At the r2SCAN+SOC level, ordered Sr0.375Ca0.625(11-20) in R-3m (10.0 Å film) (remark: doubtful) shows a DOS near EF (about ±0.2 eV) of 1.453 states/eV per atom.
According to PBEsol, La2CoPtGe4(110) in Amm2 (6.1 Å film) has a DOS near EF (about ±0.2 eV) of 0.569 states/eV per atom.
At the LDA (VWN) level, Ga2S2Te in R-3m shows a DOS near EF (about ±0.2 eV) of 0.245 states/eV per atom.
According to HSE06, the (110) surface of Mo4BSi in P4/mcc (8.1 Å film) has a DOS near EF (about ±0.2 eV) of 0.556 states/eV per atom.
At the PBEsol level, the (110) surface of NpTe in Fm-3m (10.8 Å film) (remark: doubtful) shows a DOS near EF (about ±0.2 eV) of 4.401 states/eV per atom.
At the PBEsol level, ordered In0.5Ga0.5Bi(110) in C2/m (12.8 Å film) (remark: doubtful) shows a DOS near EF (about ±0.2 eV) of 0.410 states/eV per atom.
According to LDA, ScPtAgZn(110) in F-43m (11.3 Å film) has a DOS near EF (about ±0.2 eV) of 0.482 states/eV per atom.
At the LDA level, the (001) surface of MgTi4O8 in F-43m (12.6 Å film) shows a DOS near EF (about ±0.2 eV) of 0.399 states/eV per atom.
According to PBEsol, AuCu5(010) in Cmmm (11.0 Å film) (remark: doubtful) has a DOS near EF (about ±0.2 eV) of 0.284 states/eV per atom.
According to rVV10, an isolated sheet of HfTa2SnSe8 in P2/m (1 layer) has a DOS near EF (about ±0.2 eV) of 0.210 states/eV per atom.
At the r2SCAN+SOC level, the (10-10) surface of BaPd2Au in R-3m (8.0 Å film) shows a DOS near EF (about ±0.2 eV) of 0.432 states/eV per atom.
According to r2SCAN, the (100) surface of Co2Cu5 in C2/m (8.2 Å film) has a DOS near EF (about ±0.2 eV) of 0.539 states/eV per atom, a spin polarization near the Fermi level of -45.80 % and a largest local spin magnetic moment μ_spin of 2.003 μ_B.
At the HSE12 level, a (110) thin film of Mg4ZnGa (about 12 Å thick, with In for the outermost Ga) (remark: doubtful) shows a DOS near EF (about ±0.2 eV) of 0.324 states/eV per atom.
At the HSE06 level, Mg4PtSi2 in R-3m shows a DOS near EF (about ±0.2 eV) of 0.331 states/eV per atom.
At the HSE06 level, the (001) surface of LaFeSi2 in Cmcm (4.0 Å film) shows a DOS near EF (about ±0.2 eV) of 0.307 states/eV per atom, a spin polarization near the Fermi level of 4.45 % and a largest local spin magnetic moment μ_spin of 2.735 μ_B.
According to PBEsol, a (010) thin film of HfCo6Zn5 (about 12 Å thick ({110} on the underlying cubic axes), with In for the outermost Zn) has a DOS near EF (about ±0.2 eV) of 1.177 states/eV per atom.